formula & case & functional & remark & E$_{act}$ (adsorbed reactants → TS) [eV] & E(TS) − E(separated reactants) [eV] & reverse barrier from the adsorbed products [eV] & overall barrier E$_{b}$ (biggest climb from any state to a downstream state, up to and including desorption) [eV] \\
\hline
hydroxylated α-cristobalite SiO$_{2}$(101) (single silanols, 4.9 OH/nm²) & reaction Mg-O-H* + Sn(NMe2)4 → Mg-O-Sn(NMe2)3* + HNMe2 (next cycle's ligand exchange; following O-H* + MgCp2 → O-Mg(C5H5)* + CpH and then O-Mg(C5H5)* + H2O → O-Mg(OH)* + CpH; the grafted Mg is bonded to two O and one OH of the surface), 1.63 nm² cell & rev-vdW-DF2//r2SCAN+rVV10 & r2SCAN+rVV10 missed its lab check on barriers; a barrierless path may exist; the reference surface relaxed to a lower form; the starting fragment isn't quite the equation's & 0.26 & -1.62 & 0.63 & 0.96 \\